When RhMnS4 (P21/c) is calculated with PBEsol, the enthalpy of formation is -0.71 eV atom⁻¹.